When the Ir(CH3C(O)CHC(CH2)O) surface species on IrAl(110) whose outermost layer consists of Al and Ir atoms is calculated with rev-vdW-DF2, the shortest Ir–Al bond length between adsorbate and surface is 2.27 angstrom, the d_min(Ir_ads-Ir_surf) is 2.58 angstrom, the shortest O–Al bond length between adsorbate and surface is 1.88 angstrom, the shortest C–Ir bond length between adsorbate and surface is 2.20 angstrom, the shortest O–Ir bond length between adsorbate and surface is 2.26 angstrom and the Ir-C bond length of the adsorbed species is 2.13 angstrom.